First-principles data

Within WC, SnHg2SiAs4 in I-42m (remark: doubtful: it includes the strain energy of another functional's geometry) is found to have a heat of formation of 0.00 eV/atom.

AlV5C2 in Immm was studied in PET-OMat-S (machine-learned potential), where its heat of formation equals -0.38 eV/atom.

Within r2SCAN+SOC, A15 SnTa3 is found to have a heat of formation of -0.09 eV/atom.

Fe2Pt3Ni3 in Cm was studied in PET-OMat-S (machine-learned potential), where its heat of formation equals -0.06 eV/atom.

Within TM, IrAuF6 in R-3 (remark: doubtful: it includes the strain energy of another functional's geometry) is found to have a heat of formation of -1.21 eV/atom.

Mg2ZnAs2 in Ibam was studied in vdW-DF2 (remark: doubtful: it includes the strain energy of another functional's geometry), where its heat of formation equals -0.36 eV/atom.

CrLiRbO4 in P31c was studied in vdW-DF-cx, where its heat of formation equals -2.25 eV/atom.

GaZnAgIr in F-43m was studied in PET-OMat-S (machine-learned potential), where its heat of formation equals -0.12 eV/atom.

CaSiSe3 in Pm-3m was studied in DFT (PBEsol), where its heat of formation equals -0.63 eV/atom.

Within DFT (PBEsol), Nb2PbO6 in Pmma is found to have a heat of formation of -2.44 eV/atom.

Within hybrid DFT (HSE06), Sr3CdO4 in Pm-3m is found to have a heat of formation of -2.34 eV/atom.

Ti5Ru6W in Cmmm was studied in r2SCAN+SOC, where its heat of formation equals -0.66 eV/atom.

Within DFT (r2SCAN), SnGePb4 in Cm is found to have a heat of formation of 0.17 eV/atom.

PNbO4 in C2/c was studied in DFT (PBEsol), where its heat of formation equals -2.13 eV/atom.

In8B2AsPSb8 in C222 was studied in DFT (r2SCAN), where its heat of formation equals 0.00 eV/atom.

Within SevenNet-0+D3(BJ) (machine-learned potential), TaScCa2O6 in P4/mmm is found to have a heat of formation of -3.18 eV/atom.